- melilite-type Ba2CuGe2O7, F substituting for O (F_O) (next to 2 Ge), 1 in every 28 substituted: hybrid DFT (HSE06) net magnetic moment of the simulation cell (spin only) 3 μ_B